First-principles data

formula & symmetry & case & method & r2SCAN-calculated energy of nondissociative adsorption of H$_{2}$O [eV] \\
\hline
TiNb2C2 & C2/c & (10-1) surface & r²SCAN & -1.01 \\
η-Hf$_{3}$N$_{2}$ (0001) surface & R-3m & - & r²SCAN & -0.94 \\
Ti$_{3}$C$_{2}$P (10-10) surface & P6$_{3}$/mmc & - & r²SCAN & -0.85 \\
TiNi2B4 & Immm & (001) surface & r²SCAN & -0.54 \\
stannite Cu$_{2}$CdGeSe$_{4}$ (001) surface & I-42m & - & r²SCAN & -0.38 \\
Sc$_{3}$AsTe$_{3}$ (001) surface & P2$_{1}$/m & - & r²SCAN & -0.88 \\
V$_{6}$CoGe (100) surface & Pm-3 & - & r²SCAN & -1.15 \\
Mo$_{2}$SbS$_{2}$ (10-1) surface & P2$_{1}$/m & - & r²SCAN & -0.67 \\